Computed values

ZnTe (F4̄3m, no. 216), Cl at the Te position / DD-RSH-CAM / distance from the Cl atom to its nearest neighbour, Zn (charge +1): 2.51 Å / displacement of the Cl atom from the lattice site (charge +1): 0.22 Å / distance from the Cl atom to its nearest neighbour, Zn (charge -1): 2.37 Å / displacement of the Cl atom from the lattice site (charge -1): 0.86 Å